Simulation summary

With optB88-vdW, we obtain for cristobalite-like boron phosphate a theoretical smallest direct gap of 7.650 eV.